formula, symmetry, system, functional, remark, result
interstitial O near the a-Al2O3/a-In3GaZn2O8 interface, -, "0.3 Å into the amorphous Al2O3 from interface 1, bonded to 3 Al at charge 0, bonded to 3 Al + 1 In at charge -2", TASK, one site in one model; a metastable level in HSE06; the defect moves or rebonds away from this site; its depth differs with its charge; the same calculation in HSE06 missed its lab check, thermodynamic transition level ε(0/-1) relative to the valence band maximum of amorphous In3GaZn2O8 0.78 eV; thermodynamic transition level ε(-1/-2) relative to the valence band maximum of amorphous In3GaZn2O8 0.40 eV
hydroxyl-terminated wurtzite ZnO(0001) with bridging OH at a surface density of 5.6 nm⁻², -, "O atom (in C2H7O3Sn; bonded to H and Sn) of the adsorbed product of the step O-Sn(OMe)3* + H2O → O-Sn(OH)(OMe)2* + MeOH (earlier: Sn(OMe)4 monomer binds at O-H and loses OMe as MeOH), coverage 0.92 per nm²", r²SCAN ΔSCF on r²SCAN+rVV10 geometries, not checked against measurements; the slab has an unscreened polarization field; the product may have lower forms, "O 1s core-level shift with respect to O bound to 2 H atoms in gaseous H2O -4.96 eV; O 1s XPS shift due to initial-state effects, relative to O with 2 bonded H neighbors in H2O vapor -1.87 eV; final-state term of ΔBE(O 1s) vs. gas-phase H2O (reference O bonded to 2 H) -3.09 eV"
beta-Si3N4, "P6_3/m, #176", "C–Hf complex (C_Si–Hf_Si), net spin 1 μB at charge -1 and 0 μB at charge -2", r²SCAN, "it has rearranged away from the named sites; one vibration describes it poorly; such barriers missed their lab check, and real ones can be far lower", "classical electron trapping barrier from configuration-coordinate potential energy curves, defect charge -1 before capture 0.00 eV"
isolated slab with 6 metal-atom layers built from bulk P21/c ZrO2 in the (001) orientation, -, "2×1 cell, bare, doped with 1 Ti for Zr per 54 Å² cell, dopants in the second cation layer", r²SCAN+rVV10, not checked against measurements, "average bond-vector change from doping in cation layer 1, counting from the doped side 0.22 Å; average bond-vector change from doping in cation layer 2, counting from the doped side 0.23 Å; average bond-vector change from doping in cation layer 3, counting from the doped side 0.06 Å; average bond-vector change from doping in cation layer 4, counting from the doped side 0.02 Å; average bond-vector change from doping in cation layer 5, counting from the doped side 0.01 Å; average bond-vector change from doping in cation layer 6, counting from the doped side 0.01 Å"
bare Ir(111), -, "band of the antisymmetric Mo-F stretch of F bonded to Mo (the higher in wavenumber of 2 such; one mode per cell) at the reacting site after the step MoF6 → MoF5* + F*, 1.0 nm² cell", r²SCAN+rVV10, such values missed their lab check in r2SCAN+rVV10; the product may have lower forms, harmonic frequency ω 711 1/cm
the reaction CF2O* → CFO* + F* on Pt(111), -, -, harmonic transition-state theory on RPBE//rev-vdW-DF2, -, "log10 k_b (s⁻¹ per site, unit coverages) at 300 °C 5.2; log10 of the reactive uptake coefficient per gas-surface collision at T = 300 °C -13.8"
Ge, -, "substitutional Te atom, charge +1, 1 unpaired electron, no free-carrier scattering, 1e20 defects/cm³", r²SCAN + T-matrix and Boltzmann transport, this method missed its lab check on dopants that give free carriers; leaves out scattering by the defect's spin or reorientation; sensitive to a small gap between the defect's levels, κ_L at 200 K 53.0 W m⁻¹ K⁻¹; κ_L at 400 K 29.7 W m⁻¹ K⁻¹; κ_L at 600 K 20.8 W m⁻¹ K⁻¹
ordered Hf0.5Zr0.5O2, "Pc, #7", "Ga–Sc complex (Ga_Hf–Sc_Hf), polar orthorhombic phase, Hf and Zr in alternate (001) planes, charge -1, spin 1/2, about C1 symmetry, nucleus: Sc with 7 O at 2.05 to 2.41 Å, part of the defect, 2.41 Å from the atom with the most spin", PBEsol on HSE06 geometries, transition-metal guests' couplings missed their lab check; this charge is never the stable one, isotropic component of the ⁴⁵Sc hyperfine interaction -7.35 MHz; anisotropic hyperfine constant b of ⁴⁵Sc (A∥ = a + 2b) 0.84 MHz
third TS of aqueous Si–N bond scission by H3PO4 in Si(NH2)2(OH)-NHSiH3 (a molecular model of silicon nitride), -, "4 further explicit waters, etchant at 1 mol/L, associative path; at this point: Si-O forms", B3LYP-D4/C-PCM, -, Si(central)–N(leaving) bond length 1.735 Å; magnitude of the imaginary frequency ν‡ 67 1/cm; forming Si–O bond distance 2.489 Å; entering group–reaction centre–leaving group angle 177 °
monoclinic HfO2, -, "Ti–N complex (Ti_Hf–N_i), charge +2, C1 symmetry, local vibrational mode: the 2nd highest of 2, an asymmetric O-N-O stretch", r²SCAN, "its lab check passed, but had no case like this", Δω_harm (¹⁴N → ¹⁵N at the defect N) -19.0 1/cm
adsorbate-free hexagonal La2O3(0001), -, "surface O atom (bonded to 4 La; 0.9 Å below the adsorbate-free surface's top heavy atom) beside reacted SiCl4 (split into Cl3Si (on La and O) and Cl (on La)), coverage 0.83 per nm²", r²SCAN ΔSCF on r²SCAN+rVV10 geometries, "its lab check passed, but had no case like this; the substrate's O line converged slowly; other products may be lower; a little less sure, as it converged slowly", O 1s chemical shift referenced to the substrate's own O 1s line -0.24 eV; ΔBE_final(O 1s) vs. substrate peak 0.11 eV
amorphous 3:1:1 indium-gallium-zinc oxide, -, "O atom (bonded to 3 In and 1 Zn at 1.96 to 2.18 Å), defect-free, quenched sample 6", LAK on r²SCAN geometries, such values missed their lab check; a learned potential made the glass, oxygen-17 quadrupolar coupling C_Q 1.71 MHz
rock-salt CaO with 8 Sr for Ca in 16 formula units, -, "one quasi-random cell, stress-free, space group P1", GGA-PBEsol, not checked against measurements, "lowest zone-center optical phonon frequency of the 32-atom cell without LO-TO splitting 114 1/cm; max. optical phonon freq. at Γ (32-atom cell, no NAC) 466 1/cm"
amorphous In-Ga-Zn oxide (In:Ga:Zn = 1:2:1), -, "O atom (bonded to 1 In, 1 Ga and 2 Zn at 1.92 to 2.15 Å), defect-free, quenched sample 6", r²SCAN with semicore states, "such values missed their lab check; a learned potential made the glass; the sign means little, as η is near 1", oxygen-17 quadrupolar coupling C_Q 2.87 MHz
BiSbTe3, "P2/m, #10", "interstitial Ni atom, an ordered alloy, in the growth that favours it most, with chemical potentials relative to the elements of -0.5 eV for Ni", r²SCAN+rVV10 with HSE06 band edges, an unsure finite-size correction; a lower state may be missing; the defect may not keep this charge in a larger cell; not checked against measurements, formation energy E_f of the defect with charge +4 for a Fermi level at the top of the valence band 1.69 eV; formation energy E_f of the defect with charge +3 for a Fermi level at the top of the valence band 1.40 eV
"C adatom on the Ni-terminated (100) facet of δ-Ni2Si, with lattice parameters b < a < c and 5.7 CO per nm² preadsorbed", -, 1.05 nm² cell, rev-vdW-DF2, this method missed its lab check on clean surfaces, formation energy relative to CH4(g) and H2(g) 2.95 eV; adsorption energy penalty vs. the clean surface (positive = weaker binding) 0.46 eV